B-Ta2O5 (C2/c), Pt on Ta's site by r²SCAN => shortest Pt–O bond length, q = -3 1.98 Å, displacement of Pt from the lattice site in charge state -3 0.26 Å
one Mg atom on free-standing monolayer 1H-WSe2 with a vacancy of one W and all its six Se neighbours, where it lands by r²SCAN+rVV10 => atoms-in-molecules (AIM) charge on Mg 1.46 e, atomic moment of magnesium by Hirshfeld analysis 0.00 μB, M_tot 0 μB, minimum Mg–W separation 3.18 Å
AlN(10-10) with NH2 and H coadsorbed on all surface Al and N sites, respectively (one per site), reaction N-AlMeCl* + NH2 → N-AlCl(CH2)* + NH3 (hydrogen abstraction by a radical; following N-H* + AlMe2Cl → N-AlMeCl* + CH4; the grafted Al is bonded to one N and one NH2 of the surface), calculated in a cell of 0.93 square nanometers by rev-vdW-DF2//r²SCAN+rVV10 (remark: not checked against measurements) => intrinsic activation energy (adsorbed state to transition state) 0.04 eV, ΔE‡ relative to separated reactants -0.21 eV, activation barrier for the reverse reaction, starting from the adsorbed products 0.56 eV, overall energy barrier including desorption (largest rise from any state to a subsequent one) 0.25 eV
SiOCH model surface of methylated a-SiO2 (2.8 Si-CH3/nm², 1.4 OH/nm²), NH3 adsorbed on a full inhibitor layer of bis(dimethylamino)dimethylsilane (bound by SiMe2(NMe2)2 + H* → SiC4H12N* + C2H7N; 0.7 per nm²), surface cell area 1.45 nm², p = 10 Pa by transition-state theory on HSE06-D3(BJ)//r²SCAN+rVV10 (remark: r2SCAN+rVV10 missed its lab check on layers' densities and losses; one patch of a glass that a learned potential made; the slab may have a lower form) => log10 of the equilibrium site occupancy (fraction of sites) by the intact molecule at 250 °C, neglecting reactions -6.9
non-crystalline InGaZnO4 formed by cooling at 270 kelvin per picosecond, O atom (bonded to 1 Ga and 2 Zn; 2.02 Å from the defect) at interstitial H (charge +1; as a hydroxyl; nearest metals Zn at 2.6 Å, Ga at 2.7 Å, In at 2.7 Å, Zn at 2.7 Å and Zn at 2.8 Å) by HSE06 on r²SCAN geometries (remark: such values missed their lab check; a learned potential made the glass) => ¹⁷O quadrupolar coupling constant C_Q 4.71 MHz
model native oxide of W: a-WO3, 4.1 OH nm⁻², reaction O-H* + Ru(tmm)(CO)3 → O-Ru(CO)3(tmm·H)* (Ru(tmm)(CO)3 = tricarbonyl(trimethylenemethane)ruthenium) at a full inhibitor layer of acetic acid (bound by AcOH + OH* → C2H3O2* + H2O; 3.4 per nm²), less one molecule per cell,, surface cell area 1.46 nm², p = 10 Pa by transition-state theory on optB88-vdW//r²SCAN+rVV10 (remark: not checked against measurements; from a constrained structure, not a true saddle; one patch of a glass that a learned potential made; the product can fall back, so it assumes a further step that takes 1 s; with estimated vibrations) => log10 of the net rate per site in s⁻¹ at 150 °C, ignoring competing reactions -4.6, log10 of the net rate per site in s⁻¹ at 250 °C, ignoring competing reactions -6.4, log10 of the net rate per site in s⁻¹ at 350 °C, ignoring competing reactions -7.6
gaseous In(OEt)3⁺, doublet, cation of: triethoxoindium by ωB97X-D3(BJ) => In Hirshfeld charge 0.81 e, least positive Hirshfeld charge on one ethoxo ligand -0.08 e, most positive Hirshfeld charge on one ethoxo ligand 0.36 e, unpaired spin population on indium from Hirshfeld analysis 0.01, lowest Hirshfeld spin population on one ethoxo ligand 0.00, highest Hirshfeld spin population on one ethoxo ligand 0.98
CH3CH2CH2CH3(ads) → CH3CH2CH2CH2(ads) + H(ads) on the Ir(111) surface by r²SCAN+rVV10//rev-vdW-DF2 (remark: the same calculation in rev-vdW-DF2 missed its lab check) => activation energy from the adsorbed reactant 0.53 eV, saddle-point energy with respect to the gaseous reactant -0.17 eV
gaseous [Ga(OH)3]2 by PBE0-D3(BJ) => shortest Ga-O bond length (center to ligand) 1.775 Å, maximum Ga-O distance between the central atom and its ligands 1.935 Å, partial charge on the central Ga from IAO population analysis 1.27 e, QTAIM atomic charge q(Ga) at the central atom 1.95 e, distance between the two central atoms 2.923 Å
substrate-free 1L 2H-MoTe2 containing an intralayer Cr interstitial by r²SCAN+rVV10 (remark: not checked against measurements) => E_f(q = 0), μ_Cr = μ(bcc Cr) 1.58 eV
gaseous GaCl3(NMe3), name: trichloro(trimethylamine)gallium by PBE0-D3(BJ)//ωB97X-D3(BJ) (remark: not checked against measurements) => vertical IP 10.30 eV, adiabatic ionization potential (cation consists of loosely bound fragments) 8.88 eV, electron affinity E(optimized neutral) − E(optimized anion) 0.54 eV, vertical detachment energy of the anion 2.12 eV
gaseous [BH2(OtBu)]2 by PBE0-D3(BJ) => d_B-H (central atom-ligand bond) 1.205 Å, d_B-O (central atom-ligand bond) 1.535 Å, partial charge on the central B from IAO population analysis 0.06 e, QTAIM atomic charge q(B) at the central atom 2.06 e, distance between the two central atoms 2.203 Å
single Mn adatom on suspended graphene with a tetravacancy made by removing one C atom and its three neighbours, each of its 6 edge atoms terminated by one H, at its final position after adsorption by r²SCAN+rVV10 => atoms-in-molecules (AIM) charge on Mn 0.65 e, atomic moment of manganese by Hirshfeld analysis 5.47 μB, M_tot 5 μB, minimum Mn–C separation 2.32 Å
β-Si3N4 (P63/m), interstitial C, charge +2 by r²SCAN => Bader partial charge q on one nitrogen atom lying 3.1 Å from the defect center -2.31 e, Bader partial charge q on one silicon atom lying 3.1 Å from the defect center 3.09 e, Bader partial charge q on one nitrogen atom lying 3.4 Å from the defect center -2.31 e
gaseous Ta(NtBu)(NMe2)⁻, anion of: (tert-butylimido)(dimethylamido)tantalum by ωB97M-V//ωB97X-D3(BJ) => ground-state spin multiplicity (2S + 1) 2
gaseous Zr(NMe2)3, name: tris(dimethylamido)zirconium by binary-encounter-Bethe (BEB) theory on Hartree-Fock orbitals with an ωB97M-V threshold (remark: not checked against measurements; Hartree-Fock's electronic state may differ from DFT's) => Maxwell-averaged electron ionisation rate coefficient ⟨σv⟩ at T_e = 2 eV 2.6e-15 m³/s, Maxwell-averaged electron ionisation rate coefficient ⟨σv⟩ at T_e = 3 eV 1.1e-14 m³/s, Maxwell-averaged electron ionisation rate coefficient ⟨σv⟩ at T_e = 5 eV 4.9e-14 m³/s, Maxwell-averaged electron ionisation rate coefficient ⟨σv⟩ at T_e = 10 eV 2.1e-13 m³/s
Pca2_1 HfO2 (001) slab in vacuum (12 cation layers), polarization along c, per 26 Å² cell: 2 H2O on each side, 1 H⁺ removed from the positive side and added to the negative side by r²SCAN+rVV10 (remark: not checked against measurements) => mean Bader charge of the cations in cation layer 1 from the face the polarization points toward 2.67 e, mean Bader charge of the cations in cation layer 2 from the face the polarization points toward 2.66 e, mean Bader charge of the cations in cation layer 3 from the face the polarization points toward 2.66 e, mean Bader charge of the cations in cation layer 4 from the face the polarization points toward 2.66 e, mean Bader charge of the cations in cation layer 5 from the face the polarization points toward 2.66 e, mean Bader charge of the cations in cation layer 6 from the face the polarization points toward 2.66 e
2H-WS2, Vac_S–C_S center, 2H polytype, at the measured lattice, charge 0, atom: W with 1 C at 1.97 Å and 4 S at 2.37 to 2.39 Å, 2.0 Å from the defect by PBEsol ΔSCF on r²SCAN geometries (remark: such values missed their lab check, which had only other elements) => W 4f BE shift vs. pristine crystal -0.18 eV
the gas-phase dissociative electron attachment e⁻ + HfF(NMe2) → HfF + NMe2⁻ by B2GP-PLYP-D3(BJ)//ωB97X-D3(BJ) (remark: not checked against measurements) => 0 K thermochemical limit for the reaction 3.56 eV
OH/H2O-terminated GaN(0001) (3:1, one ligand on every top Ga) after HF adsorption at 1.9 nm⁻², simulation cell with a 1.05 nm² cross-section parallel to the surface by RPBE//r²SCAN+rVV10 (remark: the polar slab has an unscreened field; the starting surface has a lower form) => vacuum level shift relative to the unmodified surface, referenced to the electrostatic potential deep in the slab 0.46 eV
Si4O5N2 on Si(001), Si dangling bond (backed by three Si, a model of the Pb1 centre) near the interface, 1.0 Å into the Si from interface 2, total charge 0, reaction: Si-H → bare Si + H on a nearby anion by HISS + transition-state theory with a kT/h prefactor (remark: one path at one site in one model; the same calculation in HSE06 missed its lab check) => log10 of the ZPE-corrected forward rate constant in s⁻¹ at 125 °C -14.3, log10 of the ZPE-corrected forward rate constant in s⁻¹ at 400 °C -2.9
amorphous 2:3:1 indium-gallium-zinc oxide, O atom (bonded to 1 In and 2 Ga at 1.84 to 2.18 Å) (the higher in coupling of 2 such), quenched structure 2, no defects by r²SCAN with semicore states (remark: such values missed their lab check; a learned potential made the glass) => ¹⁷O quadrupolar coupling constant C_Q 5.26 MHz
4H-SiC (#186), Ni_C, 4H, C(k) site, neutral charge state by r²SCAN => Ni–Si distance to the 2 nearest Si neighbors 2.05 Å, Ni–Si bond-stretching force constant (2 nearest Si neighbours) 17.1 eV/Å², nickel–silicon separation for the 3rd to 4th closest neighbouring silicon atoms 2.12 Å, Ni–Si stretching force constant for the 3rd to 4th nearest Si atoms 11.8 eV/Å²
gaseous SnMe3(NH2)⁺, doublet, cation of: amidotrimethyltin by ωB97X-D3(BJ) => Sn Hirshfeld charge 0.67 e, Hirshfeld fragment charge per coordinated methyl group 0.00 e, Hirshfeld group charge q(NH2) of the amido ligand 0.35 e, unpaired spin population on tin from Hirshfeld analysis 0.02, unpaired spin population on each methyl ligand from Hirshfeld analysis 0.02, amido ligand spin population (Hirshfeld) 0.94